Calculated properties

compound	symmetry	case	theory	remark	result
(130)-oriented ZrTi2O2 surface	Cmmm	-	DFT-r2SCAN	-	E_vac − E_F 4.0 eV
Ge2TeS6	P2_1	-	r2SCAN+rVV10	-	volume 24 A^3/atom
Nb9VO25	P4/n	-	DFT-HSE06	-	calculated bandgap energy 3.5 eV
InMo3N5	C2/m	-	DFT-r2SCAN	-	formation energy from the elements -0.4 eV atom⁻¹
InTaO2	P2_1/c	-	DFT-r2SCAN	-	magnetization M 0.0 Bohr magnetons per atom
ScTiMn4	R3m	-	DFT-r2SCAN	the magnetic order is undecided	magnetization M 0.6 Bohr magnetons per atom
FeV(BO3)2	R-3	start: HSE06	DFT (HSE06)	-	bandgap of the HSE06 calculation used as input to G0W0 2.32 eV
Sb2SiS5	C2/c	-	r2SCAN+rVV10	-	density 3.23 g/cm³; cohesive energy E_c 3.69 eV atom⁻¹
Y10NiAl3	P6_3/mmc	-	DFT-r2SCAN	the magnetic order is undecided	magnetization M 0.2 Bohr magnetons per atom
Ni5O6	C2/m	-	r2SCAN+U	-	volume 10 A^3/atom
Sc2Si	Amm2	-	the learned potential PET-MAD, at its own relaxed structure and not DFT's	-	volume V after geometry optimisation with a machine-learned force field 20.84 A^3/atom; ML-potential energy of formation for structures optimised with the same potential -0.677 eV atom⁻¹; energy relative to competing phases from a machine-learning potential at its own optimized geometries 59 meV atom⁻¹
Gd2UO6	P-3m1	-	DFT-r2SCAN	-	magnetization M 0.0 Bohr magnetons per atom
Fe6PdCuAl8	P4/mmm	double counting: fixed, bands: r2scan, kelvin: 600	r2SCAN+DMFT at 600 K with a fixed double counting, paramagnetic	-	paramagnetic DMFT band gap 0.0 eV
Ag2Zn3SiAs4	Pmma	-	r2SCAN+rVV10	-	volume 20 A^3/atom
Au2RuSe2	P1	no spin	r2SCAN+rVV10	-	density 11.55 g/cm³; cohesive energy E_c 3.99 eV atom⁻¹; density of states at the Fermi level 0.326 per eV per atom
Ir2WTe6	Cm	-	r2SCAN+rVV10	the magnetic order is undecided	magnetization M 0.0 Bohr magnetons per atom